Task: estimate the GGA-PBEsol result for orthorhombic Sn6SrN8 (Imm2).
Answer: hole mass (harmonic mean over directions) 1.914 m_e

Q: What does GGA-PBEsol give for ZrSiO4 (I-4m2) (remark: doubtful)?
A: The hole mass (harmonic mean over directions) is 5.942 m_e.

Task: estimate the GGA-PBE result for orthorhombic ordered Mg0.5Cd0.5GeO3 (Pmn21).
Answer: hole mass (harmonic mean over directions) 1.792 m_e

Task: estimate the WC result for AgInCl4 (C2/m) (remark: doubtful).
Answer: hole mass (harmonic mean over directions) 2.453 m_e

Q: What does r²SCAN+rVV10 give for tetragonal SnZrS4 (I-4) (remark: doubtful)?
A: The hole mass (harmonic mean over directions) is 1.069 m_e.

Task: estimate the GGA-PBEsol result for trigonal ordered Ge0.2Si0.8C (P3m1) (biaxially strained by +1% in the (0001) plane, cell otherwise fixed).
Answer: hole mass (harmonic mean over directions) 0.573 m_e and mean in-plane stress, positive in tension 5.706 GPa

Q: What does optB86b-vdW give for zincblende Si0.5Ge0.5 (-1% strain applied along the [111] axis)?
A: The hole mass (harmonic mean over directions) is 0.149 m_e, the energy relative to the unstrained cell is 1.106 meV/atom and the uniaxial stress, positive in tension is -1.595 GPa.

Task: estimate the optB88-vdW result for rhombohedral PbGe4Se3Te2 (R3m) (biaxially strained by +1.2% in the (0001) plane).
Answer: hole mass (harmonic mean over directions) 0.372 m_e, energy relative to the unstrained cell 1.829 meV/atom and mean in-plane stress, positive in tension 0.873 GPa

Task: estimate the rev-vdW-DF2 result for orthorhombic InB3N4 (Imm2) (at 3 gigapascals).
Answer: hole mass (harmonic mean over directions) 0.734 m_e

Q: What does PBE+D3(BJ) give for tetragonal CdSnO2 (P4mm) (keeping the SnMgO2 lattice)?
A: The hole mass (harmonic mean over directions) is 1.070 m_e.

Task: estimate the GGA-PBEsol result for calcite lutetium orthoborate (R-3c) (biaxially strained by +1% in the (0001) plane).
Answer: hole mass (harmonic mean over directions) 1.275 m_e, energy relative to the unstrained cell 1.780 meV/atom and mean in-plane stress, positive in tension 2.752 GPa

Q: What does DFT-LDA give for Pb2ZrTiO6 (I4mm) (-2.4% biaxial strain in the (001) plane)?
A: The hole mass (harmonic mean over directions) is 0.478 m_e.

Q: What does BLYP give for monoclinic VTi2HfO8 (Pm) (remark: doubtful: the gap is so narrow that the bands may be inverted)?
A: The hole mass (harmonic mean over directions) is 3.800 m_e.

Q: What does GGA-PBEsol give for trigonal ordered CuIn0.5Al0.5Se2 (P-3m1)?
A: The hole mass (harmonic mean over directions) is 0.605 m_e.

Task: estimate the r²SCAN+rVV10 result for orthorhombic BiLiTeO6 (Imma).
Answer: hole mass (harmonic mean over directions) 3.038 m_e

Q: What does GLLB-SC give for monoclinic ordered CdBiS2I0.5Br0.5 (Cm)?
A: The hole mass (harmonic mean over directions) is 1.605 m_e.

Q: What does BLYP give for monoclinic ordered Hf0.5Zr0.5O2 (Pc) (biaxially strained by -1.5% in the (001) plane)?
A: The hole mass (harmonic mean over directions) is 2.012 m_e.

Task: estimate the GGA-PBEsol result for monoclinic potassium hexabromostannate(IV) (remark: doubtful).
Answer: hole mass (harmonic mean over directions) 2.120 m_e

Task: estimate the GGA-PBEsol result for rhombohedral ordered In0.5Al1.5O3 (R3).
Answer: hole mass (harmonic mean over directions) 2.059 m_e, shear modulus (Hill average) 116.6 GPa, Young's modulus (Hill average) 296.0 GPa, elastic constant C11 407.7 GPa and elastic constant C12 160.4 GPa

Q: What does BLYP give for monoclinic ordered NaTa0.5Nb0.5O3 (Pm) (remark: doubtful)?
A: The hole mass (harmonic mean over directions) is 1.642 m_e.

Task: estimate the PW91 result for trigonal Sn2ZrSiO8 (P3m1).
Answer: hole mass (harmonic mean over directions) 3.017 m_e

Task: estimate the r²SCAN result for Na3AsSe3 (R3c).
Answer: hole mass (harmonic mean over directions) 1.266 m_e

Q: What does PBEsol+D3(BJ) give for SnSiO4 (Cmmm) (-1% biaxial strain in the (001) plane)?
A: The hole mass (harmonic mean over directions) is 1.329 m_e.

Q: What does GLLB-SC give for erniggliite (Tl2As2SnS6) (biaxially strained by +1.2% in the (0001) plane)?
A: The hole mass (harmonic mean over directions) is 0.828 m_e.

Task: estimate the mBJ result for monoclinic ordered Ga0.5Al0.5P (Cm) (+2.4% [010] uniaxial strain, lateral dimensions fixed).
Answer: hole mass (harmonic mean over directions) 0.438 m_e

Q: What does GGA-PBEsol give for InSc3Al2N6 (P3m1)?
A: The hole mass (harmonic mean over directions) is 0.887 m_e.

Task: estimate the GLLB-SC result for tetragonal Ag2KPS4 (I-42m) (biaxially strained by +1% in the (100) plane).
Answer: hole mass (harmonic mean over directions) 0.639 m_e

Q: What does GGA-PBEsol give for YAlGa2N4 (I-4)?
A: The hole mass (harmonic mean over directions) is 1.734 m_e.

Task: estimate the GGA-PBEsol result for HfZr2SiO8 (Amm2) (remark: doubtful).
Answer: hole mass (harmonic mean over directions) 2.314 m_e

Q: What does GGA-PBE give for orthorhombic ZnCd2S3 (Imm2)?
A: The hole mass (harmonic mean over directions) is 0.320 m_e.

Task: estimate the vdW-DF-cx result for monoclinic NbScSr2O6 (C2/c) (remark: doubtful).
Answer: hole mass (harmonic mean over directions) 1.930 m_e

Task: estimate the PBE+D3(BJ) result for trigonal ordered MoSe1.5Te0.5 (P-3m1) (24% unlike-species pairs, P-3m1 ordering) (remark: doubtful: the gap is so narrow that the bands may be inverted).
Answer: hole mass (harmonic mean over directions) 1.548 m_e